Computed values

Q: What does RPBE on r2SCAN+rVV10 geometries give for a Pca2_1 HfO2(001) ferroelectric capacitor with CoAl(110) top and bottom electrodes in short circuit (8 cation layers thick, CsCl-type CoAl strained to match the film, abrupt interfaces, single domain, polarization referenced to cubic fluorite) (remark: the same calculation in HSE06 missed its lab check; the electrode is strained by up to 7.3%)?
A: The electron injection barrier at the electrode from which the polarization points away is 1.62 eV, the Schottky barrier for electrons Φ_Bn (P toward the contact) is 2.49 eV, the Φ_p (P pointing away from the interface) is 3.02 eV and the hole injection barrier at the electrode to which the polarization points is 2.14 eV.

Task: estimate the PBEsol with a finer k-mesh on r2SCAN+rVV10 geometries result for an orthorhombic (Pca2_1) Hf0.5Zr0.5O2(001) ferroelectric capacitor with Mo(110) electrodes at zero bias (8 cation planes thick, ordered alloy, bcc Mo strained to fit the film, abrupt single-domain model, polarization counted from cubic fluorite, with Ta in place of all the outermost cations and 1/2 O added for each outermost cation at its top interface, polarized away from the top interface) (remark: the same calculation in HSE06 missed its lab check).
Answer: electron injection barrier at the electrode from which the polarization points away 1.73 eV, Schottky barrier for electrons Φ_Bn (P toward the contact) 1.24 eV, Φ_p (P pointing away from the interface) 2.32 eV and hole injection barrier at the electrode to which the polarization points 2.82 eV

Q: What does PBEsol with a finer k-mesh on r2SCAN+rVV10 geometries give for a wurtzite Al0.67Sc0.33N(0001) thin-film capacitor with its top and bottom Pt(111) electrodes shorted together (8 cation planes thick, ordered alloy with zigzag chains of the rarer cation, fcc Pt strained to fit the film, single domain, with 1 N added for each outermost cation at its top interface, polarized away from the top interface) (remark: the same calculation in HSE06 missed its lab check; an interface reacted)?
A: The electron injection barrier at the electrode from which the polarization points away is 1.87 eV, the Schottky barrier for electrons Φ_Bn (P toward the contact) is 1.79 eV, the Φ_p (P pointing away from the interface) is 0.91 eV and the hole injection barrier at the electrode to which the polarization points is 1.00 eV.

Q: What does PBEsol on r2SCAN+rVV10 geometries give for a wurtzite Al0.67Sc0.33N(0001) thin-film capacitor with its top and bottom Al(111) electrodes shorted together (8 cation planes thick, ordered alloy with zigzag chains of the rarer cation, fcc Al strained to fit the film, abrupt single-domain model, with 1/3 O added for each outermost cation at its top interface, polarized toward the top interface) (remark: the same calculation in HSE06 missed its lab check; an electrode reconstructed)?
A: The electron injection barrier at the electrode from which the polarization points away is 0.67 eV, the Schottky barrier for electrons Φ_Bn (P toward the contact) is 0.56 eV, the Φ_p (P pointing away from the interface) is 2.14 eV and the hole injection barrier at the electrode to which the polarization points is 2.25 eV.

Task: estimate the RPBE on r2SCAN+rVV10 geometries result for FE Hf0.5Zr0.5O2(111) (Pca2_1) between (111)-oriented copper plates with no voltage across them (single-domain ordered-alloy film of 6 cation layers, abrupt interfaces, fcc-Cu coherently strained to the film, cubic fluorite as the polarization reference) (remark: the same calculation in HSE06 missed its lab check; the electrode is strained by up to 5.7%).
Answer: electron injection barrier at the electrode from which the polarization points away 1.49 eV, Schottky barrier for electrons Φ_Bn (P toward the contact) 1.37 eV, Φ_p (P pointing away from the interface) 2.66 eV and hole injection barrier at the electrode to which the polarization points 2.77 eV

Q: What does TASK on r2SCAN+rVV10 geometries give for a short-circuited metal-ferroelectric-metal capacitor of P4mm BaTiO3(001) with RuO2-terminated SrRuO3(001) as the metal (ferroelectric thickness 17 cation layers, BaO terminal planes, cubic perovskite SrRuO3 contacts strained to match the film, ideally abrupt interfaces, one domain) (remark: the same calculation in HSE06 missed its lab check; sensitive to spin)?
A: The electron injection barrier at the electrode from which the polarization points away is 1.28 eV, the Schottky barrier for electrons Φ_Bn (P toward the contact) is 0.44 eV, the Φ_p (P pointing away from the interface) is 1.32 eV and the hole injection barrier at the electrode to which the polarization points is 2.16 eV.

Task: estimate the LDA on r2SCAN+rVV10 geometries result for a shorted capacitor of polar (Pca21) Hf0.5Zr0.5O2 (001) between N-ended VN(111) electrodes (8 cation planes thick, ordered alloy, rock-salt VN strained to fit the film, abrupt single-domain model, polarization counted from cubic fluorite) (remark: the same calculation in HSE06 missed its lab check; an electrode reconstructed; sensitive to spin).
Answer: electron injection barrier at the electrode from which the polarization points away 1.66 eV, Schottky barrier for electrons Φ_Bn (P toward the contact) 2.60 eV, Φ_p (P pointing away from the interface) 2.39 eV and hole injection barrier at the electrode to which the polarization points 1.45 eV

Task: estimate the RPBE on r2SCAN+rVV10 geometries result for an orthorhombic (Pca2_1) Hf0.5Zr0.5O2(111) ferroelectric capacitor with Ru(0001) electrodes at zero bias (6 cation planes thick, ordered alloy, hcp Ru strained to fit the film, abrupt single-domain model, polarization counted from cubic fluorite, with Al in place of all the outermost cations and 1/2 O removed for each outermost cation at its top interface, polarized away from the top interface) (remark: the same calculation in HSE06 missed its lab check).
Answer: electron injection barrier at the electrode from which the polarization points away 1.74 eV, Schottky barrier for electrons Φ_Bn (P toward the contact) 1.77 eV, Φ_p (P pointing away from the interface) 2.37 eV and hole injection barrier at the electrode to which the polarization points 2.34 eV

Q: What does RPBE on r2SCAN+rVV10 geometries give for a wurtzite GaN(0001) thin-film capacitor with its top and bottom Cr(110) electrodes shorted together (8 cation planes thick, bcc Cr strained to fit the film, single domain) (remark: the same calculation in HSE06 missed its lab check; an interface reacted; sensitive to spin; carriers spilled into the film in r2SCAN+rVV10, so barriers and fields reflect a pinned band edge, not the interface; in GaN, electron barriers came out too high and hole barriers too low)?
A: The electron injection barrier at the electrode from which the polarization points away is -0.23 eV, the Schottky barrier for electrons Φ_Bn (P toward the contact) is 1.22 eV, the Φ_p (P pointing away from the interface) is 2.22 eV and the hole injection barrier at the electrode to which the polarization points is 0.77 eV.

Q: What does LDA on r2SCAN+rVV10 geometries give for (001)-oriented polar orthorhombic Hf0.5Zr0.5O2 (space group Pca2_1) between short-circuited nitrogen-terminated WN(0001) electrodes (8 cation planes in the ordered alloy film, lattice mismatch taken up by straining the NiAs-type WN, sharp-interface monodomain model, polarization relative to the cubic fluorite parent) (remark: the same calculation in HSE06 missed its lab check; the electrode is strained by up to 7.2%; the relaxation didn't fully converge; an electrode reconstructed)?
A: The electron injection barrier at the electrode from which the polarization points away is 1.13 eV, the Schottky barrier for electrons Φ_Bn (P toward the contact) is 2.44 eV, the Φ_p (P pointing away from the interface) is 2.90 eV and the hole injection barrier at the electrode to which the polarization points is 1.59 eV.

Task: estimate the PBEsol on r2SCAN+rVV10 geometries result for a shorted capacitor of wurtzite AlN (0001) between Pt(001) electrodes (8 cation planes thick, fcc Pt strained to fit the film, abrupt single-domain model) (remark: the same calculation in HSE06 missed its lab check).
Answer: electron injection barrier at the electrode from which the polarization points away 2.94 eV, Schottky barrier for electrons Φ_Bn (P toward the contact) 3.08 eV, Φ_p (P pointing away from the interface) 1.28 eV and hole injection barrier at the electrode to which the polarization points 1.14 eV

Q: What does LDA on r2SCAN+rVV10 geometries give for FE HfO2(001) (Pca2_1) between Ni-terminated NiSi2(001) plates with no voltage across them (8 cation layers thick, fluorite-type NiSi2 strained to match the film, abrupt interfaces, single domain, polarization relative to cubic fluorite) (remark: the same calculation in HSE06 missed its lab check; the electrode is strained by up to 6.7%)?
A: The electron injection barrier at the electrode from which the polarization points away is 2.43 eV, the Schottky barrier for electrons Φ_Bn (P toward the contact) is 2.55 eV, the Φ_p (P pointing away from the interface) is 1.89 eV and the hole injection barrier at the electrode to which the polarization points is 1.77 eV.

Q: What does r2SCAN+rVV10 give for a wurtzite AlN(0001) thin-film capacitor with its top and bottom V(110) electrodes shorted together (monodomain ferroelectric 8 cation layers thick, bcc V strained to be commensurate with it, sharp interfaces) (remark: the same calculation in HSE06 missed its lab check)?
A: The electron injection barrier at the electrode from which the polarization points away is 1.77 eV, the Schottky barrier for electrons Φ_Bn (P toward the contact) is 2.90 eV, the Φ_p (P pointing away from the interface) is 3.19 eV and the hole injection barrier at the electrode to which the polarization points is 2.05 eV.

Task: estimate the PBEsol on r2SCAN+rVV10 geometries result for an orthorhombic (Pca2_1) Hf0.5Zr0.5O2(001) ferroelectric capacitor with W(110) electrodes at zero bias (8 cation planes thick, ordered alloy, bcc W strained to fit the film, abrupt single-domain model, polarization counted from cubic fluorite, with 1/2 O removed and 1/2 F added for each outermost cation at its top interface, polarized away from the top interface) (remark: the same calculation in HSE06 missed its lab check).
Answer: electron injection barrier at the electrode from which the polarization points away 1.14 eV, Schottky barrier for electrons Φ_Bn (P toward the contact) 1.60 eV, Φ_p (P pointing away from the interface) 2.91 eV and hole injection barrier at the electrode to which the polarization points 2.45 eV

Task: estimate the TASK on r2SCAN+rVV10 geometries result for (001)-oriented polar orthorhombic HfO2 (space group Pca2_1) between short-circuited zirconium-terminated ZrN(111) electrodes (d = 8 cation planes, B1-phase ZrN strained to be commensurate with the film, one domain, abrupt junctions, P referred to the cubic fluorite parent phase) (remark: the same calculation in HSE06 missed its lab check; the electrode is strained by up to 6.9%).
Answer: electron injection barrier at the electrode from which the polarization points away 1.50 eV, Schottky barrier for electrons Φ_Bn (P toward the contact) 0.83 eV, Φ_p (P pointing away from the interface) 4.30 eV and hole injection barrier at the electrode to which the polarization points 4.98 eV

Task: estimate the TASK on r2SCAN+rVV10 geometries result for an orthorhombic (Pca2_1) HfO2(001) ferroelectric capacitor with W(110) electrodes at zero bias (8 cation monolayers, bcc tungsten epitaxially strained to the film, atomically sharp interfaces, single domain, P measured from cubic fluorite) (remark: the same calculation in HSE06 missed its lab check).
Answer: electron injection barrier at the electrode from which the polarization points away 2.42 eV, Schottky barrier for electrons Φ_Bn (P toward the contact) 2.74 eV, Φ_p (P pointing away from the interface) 3.44 eV and hole injection barrier at the electrode to which the polarization points 3.12 eV

Q: What does LDA on r2SCAN+rVV10 geometries give for an MFM capacitor at 0 V (ferroelectric: tetragonal P4mm PbTiO3 (001), both electrodes: Pt (001)) (16 cation planes thick, ending in TiO2 below and PbO above, fcc Pt strained to fit the film, abrupt single-domain model, polarized toward the top interface) (remark: the same calculation in HSE06 missed its lab check)?
A: The electron injection barrier at the electrode from which the polarization points away is 0.75 eV, the Schottky barrier for electrons Φ_Bn (P toward the contact) is 0.69 eV, the Φ_p (P pointing away from the interface) is 0.90 eV and the hole injection barrier at the electrode to which the polarization points is 0.96 eV.

Task: estimate the self-consistent HSE06 on r2SCAN+rVV10 geometries result for a shorted capacitor of polar (Pca21) ZrO2 (001) between Ni-ended NiSi2(001) electrodes (8 cation planes thick, fluorite-type NiSi2 strained to fit the film, abrupt single-domain model, polarization counted from cubic fluorite) (remark: the same calculation in HSE06 missed its lab check; the electrode is strained by up to 5.8%; a hybrid is unreliable in the metal).
Answer: electron injection barrier at the electrode from which the polarization points away 3.10 eV, Schottky barrier for electrons Φ_Bn (P toward the contact) 3.02 eV, Φ_p (P pointing away from the interface) 2.42 eV and hole injection barrier at the electrode to which the polarization points 2.50 eV

Q: What does r2SCAN+rVV10 give for an MFM capacitor at 0 V (ferroelectric: tetragonal P4mm BaTiO3 (001), both electrodes: Pt (001)) (film: 17 cation layers, termination: TiO2, biaxial strain: -3%, electrodes: Pt (fcc) strained to the film, model: abrupt single-domain) (remark: the same calculation in HSE06 missed its lab check; a band edge is near the Fermi level in r2SCAN+rVV10, so carriers may spill into the film)?
A: The electron injection barrier at the electrode from which the polarization points away is 0.64 eV, the Schottky barrier for electrons Φ_Bn (P toward the contact) is 0.01 eV, the Φ_p (P pointing away from the interface) is 1.67 eV and the hole injection barrier at the electrode to which the polarization points is 2.29 eV.

Q: What does RPBE on r2SCAN+rVV10 geometries give for an orthorhombic (Pca2_1) ZrO2(001) ferroelectric capacitor with Nb(110) electrodes at zero bias (8 cation monolayers, bcc niobium epitaxially strained to the film, atomically sharp interfaces, single domain, P measured from cubic fluorite) (remark: the same calculation in HSE06 missed its lab check)?
A: The electron injection barrier at the electrode from which the polarization points away is 0.84 eV, the Schottky barrier for electrons Φ_Bn (P toward the contact) is 0.59 eV, the Φ_p (P pointing away from the interface) is 3.12 eV and the hole injection barrier at the electrode to which the polarization points is 3.37 eV.

Task: estimate the TASK on r2SCAN+rVV10 geometries result for an MFM capacitor at 0 V (ferroelectric: tetragonal P4mm KNbO3 (001), both electrodes: Al (001)) (16 cation planes thick, ending in NbO2 below and KO above, fcc Al strained to fit the film, abrupt single-domain model, polarized toward the top interface) (remark: the same calculation in HSE06 missed its lab check; an electrode reconstructed; sensitive to the k-mesh; carriers spilled into the film in r2SCAN+rVV10, so barriers and fields reflect a pinned band edge, not the interface).
Answer: electron injection barrier at the electrode from which the polarization points away -0.39 eV, Schottky barrier for electrons Φ_Bn (P toward the contact) -0.32 eV, Φ_p (P pointing away from the interface) 2.83 eV and hole injection barrier at the electrode to which the polarization points 2.76 eV

Task: estimate the HSE06 band edges on the r2SCAN+rVV10 line-up result for FE Hf0.5Zr0.5O2(001) (Pca2_1) between Si-terminated CoSi2(001) plates with no voltage across them (film: 12 cation layers of ordered alloy, electrodes: fluorite-type CoSi2 strained to film, model: abrupt and single-domain, polarization reference: cubic fluorite) (remark: this method missed its lab check; the electrode is strained by up to 5.1%).
Answer: electron injection barrier at the electrode from which the polarization points away 1.97 eV, Schottky barrier for electrons Φ_Bn (P toward the contact) 1.94 eV, Φ_p (P pointing away from the interface) 3.78 eV and hole injection barrier at the electrode to which the polarization points 3.81 eV

Q: What does PBEsol with a finer k-mesh on r2SCAN+rVV10 geometries give for a shorted capacitor of wurtzite GaN (0001) between N-ended NbN(111) electrodes (8 cation planes thick, rock-salt NbN strained to fit the film, abrupt single-domain model) (remark: the same calculation in HSE06 missed its lab check; in GaN, electron barriers came out too high and hole barriers too low)?
A: The electron injection barrier at the electrode from which the polarization points away is 1.23 eV, the Schottky barrier for electrons Φ_Bn (P toward the contact) is 0.89 eV, the Φ_p (P pointing away from the interface) is 0.70 eV and the hole injection barrier at the electrode to which the polarization points is 1.04 eV.

Q: What does PBEsol in Quantum ESPRESSO on r2SCAN+rVV10 geometries give for the short-circuited TiB2/wz-Al0.67Sc0.33N/TiB2 heterostructure (B-terminated electrodes, all layers (0001)-oriented) (thickness 8 cation layers, zigzag-chain ordering of the minority cation, TiB2 in the AlB2 structure strained to the film's in-plane lattice, single domain, abrupt interfaces) (remark: the same calculation in HSE06 missed its lab check; the electrode is strained by up to 6.8%; an electrode reconstructed)?
A: The electron injection barrier at the electrode from which the polarization points away is 1.06 eV, the Schottky barrier for electrons Φ_Bn (P toward the contact) is 2.37 eV, the Φ_p (P pointing away from the interface) is 1.96 eV and the hole injection barrier at the electrode to which the polarization points is 0.65 eV.

Task: estimate the self-consistent HSE06 on r2SCAN+rVV10 geometries result for (001)-oriented polar orthorhombic ZrO2 (space group Pca2_1) between short-circuited nitrogen-terminated MoN(0001) electrodes (8 cation layers thick, NiAs-type MoN strained to match the film, abrupt interfaces, single domain, polarization referenced to cubic fluorite) (remark: the same calculation in HSE06 missed its lab check; the electrode is strained by up to 7.6%; an electrode reconstructed; a hybrid is unreliable in the metal).
Answer: electron injection barrier at the electrode from which the polarization points away 2.04 eV, Schottky barrier for electrons Φ_Bn (P toward the contact) 3.84 eV, Φ_p (P pointing away from the interface) 3.52 eV and hole injection barrier at the electrode to which the polarization points 1.72 eV

Task: estimate the spin-polarized r2SCAN+rVV10 on geometries relaxed without spin result for a shorted capacitor of polar (Pca21) ZrO2 (111) between W-ended WN(0001) electrodes (6 cation planes thick, NiAs-type WN strained to fit the film, abrupt single-domain model, polarization counted from cubic fluorite) (remark: the same calculation in HSE06 missed its lab check).
Answer: electron injection barrier at the electrode from which the polarization points away 1.20 eV, Schottky barrier for electrons Φ_Bn (P toward the contact) 1.78 eV, Φ_p (P pointing away from the interface) 3.17 eV and hole injection barrier at the electrode to which the polarization points 2.60 eV

Q: What does PBEsol on r2SCAN+rVV10 geometries give for a short-circuited metal-ferroelectric-metal capacitor of P4mm PbTiO3(001) with SrO-terminated SrRuO3(001) as the metal (9 cation planes thick, ending in TiO2, cubic perovskite SrRuO3 strained to fit the film, abrupt single-domain model, polarity named as it started) (remark: the same calculation in HSE06 missed its lab check; the film is so thin that its interfaces distort its middle; the film lost most of its polarization as it relaxed; sensitive to spin)?
A: The electron injection barrier at the electrode from which the polarization points away is 0.51 eV, the Schottky barrier for electrons Φ_Bn (P toward the contact) is 0.49 eV, the Φ_p (P pointing away from the interface) is 0.96 eV and the hole injection barrier at the electrode to which the polarization points is 0.99 eV.

Q: What does PBEsol with a finer k-mesh on r2SCAN+rVV10 geometries give for a wurtzite-type AlN(0001) capacitor with Co-terminated CoSi2(001) electrodes at zero bias (8-cation-layer film, CaF2-type CoSi2 strained to the film lattice, abrupt monodomain model) (remark: the same calculation in HSE06 missed its lab check; an electrode reconstructed)?
A: The electron injection barrier at the electrode from which the polarization points away is 3.05 eV, the Schottky barrier for electrons Φ_Bn (P toward the contact) is 1.78 eV, the Φ_p (P pointing away from the interface) is 1.13 eV and the hole injection barrier at the electrode to which the polarization points is 2.40 eV.

Task: estimate the LDA on r2SCAN+rVV10 geometries result for a shorted capacitor of wurtzite GaN (0001) between WSi2(110) electrodes (8 cation planes thick, tetragonal WSi2 strained to fit the film, abrupt single-domain model) (remark: the same calculation in HSE06 missed its lab check; the electrode is strained by up to 6.1%; an electrode reconstructed; in GaN, electron barriers came out too high and hole barriers too low).
Answer: electron injection barrier at the electrode from which the polarization points away 0.33 eV, Schottky barrier for electrons Φ_Bn (P toward the contact) 1.17 eV, Φ_p (P pointing away from the interface) 1.62 eV and hole injection barrier at the electrode to which the polarization points 0.78 eV

Q: What does HSE06 band edges on the r2SCAN+rVV10 line-up give for (0001)-oriented wurtzite-type AlN between Re(0001) electrodes at zero bias (8 cation planes thick, hcp Re strained to fit the film, abrupt single-domain model) (remark: this method missed its lab check)?
A: The electron injection barrier at the electrode from which the polarization points away is 2.68 eV, the Schottky barrier for electrons Φ_Bn (P toward the contact) is 2.93 eV, the Φ_p (P pointing away from the interface) is 3.00 eV and the hole injection barrier at the electrode to which the polarization points is 2.75 eV.

Q: What does RPBE on r2SCAN+rVV10 geometries give for a thin-film AlN(0001) capacitor (wurtzite phase, SrO-terminated SrIrO3(001) electrodes, short-circuited) (film thickness 8 cation planes, cubic perovskite SrIrO3 electrodes strained to the film, sharp interfaces, single domain) (remark: the same calculation in HSE06 missed its lab check; an electrode reconstructed; carriers spilled into the film in r2SCAN+rVV10, so barriers and fields reflect a pinned band edge, not the interface)?
A: The electron injection barrier at the electrode from which the polarization points away is 4.45 eV, the Schottky barrier for electrons Φ_Bn (P toward the contact) is 1.62 eV, the Φ_p (P pointing away from the interface) is -0.21 eV and the hole injection barrier at the electrode to which the polarization points is 2.62 eV.

Q: What does RPBE on r2SCAN+rVV10 geometries give for a shorted capacitor of polar (Pca21) Hf0.5Zr0.5O2 (001) on Ti-ended TiN(111) and under W(110) (8 cation planes thick, ordered alloy, rock-salt TiN and bcc W strained to fit the film, abrupt single-domain model, polarization counted from cubic fluorite, polarized toward the top interface) (remark: the same calculation in HSE06 missed its lab check)?
A: The electron injection barrier at the electrode from which the polarization points away is 0.99 eV, the Schottky barrier for electrons Φ_Bn (P toward the contact) is 1.68 eV, the Φ_p (P pointing away from the interface) is 3.19 eV and the hole injection barrier at the electrode to which the polarization points is 2.50 eV.